DFT results

DFT (PBEsol) gives the band of the O-H stretch of OH bonded to Hf (the highest in wavenumber of 3 such; one mode per cell) at the reacting site after the step O-HfCl(OH)2* + H2O → O-Hf(OH)3* + HCl (earlier: HfCl4 binds at O-H and loses Cl as HCl, then H2O replaces the grafted group's Cl with OH, releasing HCl (twice)) on α-cristobalite SiO2(101) with 4.9 single silanols per nm² (1.6 nm² cell) (remark: not checked against measurements; the product may have lower forms) an infrared band strength per cell for out-of-plane polarisation of 110 km/mol.